DFT results

[PET-OMAD-S (machine-learned potential)] Au2In4AgSn3 (space group Amm2): highest Γ-point phonon frequency of the simulation cell = 118.7 cm-1
[DFT-PBEsol] AlGaO₃ (space group R32, #155): E_f = -2.51 eV atom⁻¹
[DFT (LDA)] SnHfSr₂O₆(100) surface (space group I4/m, #87), 8.5 Å thin film: ionization potential = 6.30 eV
[DFT-HSE06] Al₇P₆As (space group Cm, #8): theoretical largest energy gap near the Fermi level = 2.227 eV, theoretical HOMO-LUMO energy gap ΔEHL = 2.227 eV
[PET-MAD-S 1.6 (machine-learned potential)] LiCuClBr (space group P3m1) (remark: without LO-TO splitting): highest phonon wavenumber at q = 0 (without LO–TO splitting) = 370 cm-1
[DFT-PBEsol] Zn₃Mg₃TeSe₅ (space group P31m, #157): volume per atom = 25.2 Å3/atom
[DFT-PBEsol] TiSe(001) surface (space group Pnma, #62), 9.3 Å thin film: average nearest-neighbor distance = 2.493 Å, distance between the top and bottom atomic planes of the slab = 8.209 Å, closest atom–atom distance = 2.443 Å
[DFT-r2SCAN] PbLi₃ (space group Fm3̄m, #225), neutral Li-site vacancy (next to 4 Li and 4 Pb), 32-atom supercell: average outward relaxation of the first-neighbor shell around the defect = -0.127 Å, greatest distance moved by any host atom = 0.214 Å
[DFT-r2SCAN] BiCoZr(110) surface (space group F4̄3m, #216), 4.4 Å thin film: ionization potential = 3.96 eV
[rSCAN] ordered W₀.₅Mo₀.₅Si₂ (space group P2₁/m, #11), neutral Si-site vacancy (next to 3 Mo, 5 Si and 2 W), 24-atom supercell, referenced to the pure elements (remark: doubtful: it includes the strain energy of another functional's geometry): defect formation enthalpy ΔHf = 2.97 eV
[optB88-vdW] Y₃LaN₄ (space group Pm3̄m, #221) (remark: doubtful: it includes the strain energy of another functional's geometry): E_f = -1.85 eV atom⁻¹
[optB88-vdW] Al₈MoTi₃ (space group Amm2, #38), neutral Ti-on-Al antisite (next to 8 Al, 2 Mo and 2 Ti), 36-atom supercell, referenced to the pure elements (remark: doubtful: it includes the strain energy of another functional's geometry): defect formation enthalpy ΔHf = 0.23 eV
[DFT-PBE] hexagonal BaTiO3 (space group P63/mmc), In substituting for Ti (site 2 of 2), 1 in 6: substitutional energy = 6.30 eV
[DFT-PBEsol] Lu₂Si₄TaNbO₁₆ (space group P4̄m2, #115): shear sound speed (polycrystalline) = 4.053 km/s, Debye temperature (elastic) = 610.8 K
[HSE06@PBE] ZrHfO₃Te (space group Pmm2, #25), sheet, 1-layer (remark: doubtful): electron affinity (EA) = 3.76 eV
[DFT-r2SCAN] NiPt₅Si₃(010) surface (space group Amm2, #38), 11.3 Å thin film (remark: doubtful: it includes the strain energy of another functional's geometry): γ_surf = 1.51 J m-2
[DFT-PBEsol] AlAs, (110) film, about 8 Å thick, with P for the outermost As: ionization potential = 5.54 eV
[DFT-r2SCAN] AlGa₂P₃, (010) film, roughly 12 Å in thickness, a {110} face of the cubic parent, outermost phosphorus substituted with antimony: ionization potential = 4.62 eV
[DFT-PBEsol] ordered CaTe₀.₇₅Se₀.₂₅ (space group Pm3̄m, #221): ε(0) = 14.6
[DFT (LDA)] rhombohedral Sb (space group R-3m), (0001) surface, 14.7 Å film: electron work function = 4.53 eV [measured: Sb (R-3m): work function = 4.55 eV (polycrystal, preferred literature value)]
[DFT-PBEsol] CdSrNa₂Sb₂ (space group Pmc2₁, #26): E_f = -0.62 eV atom⁻¹
[PBE0] Cd2ZnTe3 (space group I-4m2), Mn substituting for Zn, 1 in 5 (remark: doubtful): net spin magnetization integrated over the cell = 5 Bohr magnetons
[DFT-PBE] Al₂Ga₂ScLu₃O₁₂ (space group R3, #146): G_Hill = 77.03 GPa, Hill Young's modulus EH = 197.4 GPa, elastic stiffness coefficient c11 = 315.0 GPa, elastic stiffness coefficient c12 = 151.5 GPa, elastic stiffness coefficient c13 = 76.95 GPa, elastic stiffness coefficient c33 = 188.4 GPa
[DFT-PBEsol] ordered Ta₀.₅Nb₀.₅C (space group P6̄, #174), substitutional Pb on the Ta site (3-fold site), dopant: Pb, 16.7%: DOS within ~0.4 eV of EF = 0.417 states/eV per atom